Computed values

With hybrid DFT (HSE06), we obtain for an N vacancy decorated with 2 H atoms in the interfacial region of Al2O3 on GaN(0001) (distance from interface 1 1.5 Å, within GaN, (0001) Ga-face in contact with Al2O3) (remark: one site in one model; the defect moves or rebonds away from this site; includes a wider rearrangement of the stack; the passivant doesn't stay bonded at the defect; its depth differs with its charge; not checked against measurements) a binding energy (positive if bound) relative to 2 separate atoms of interstitial H 5.1 Å into the GaN (Fermi level at the VBM of GaN) of 0.49 eV and a binding energy (positive if bound) relative to 2 separate atoms of interstitial H 5.1 Å into the GaN (Fermi level at mid-gap of GaN) of 0.90 eV.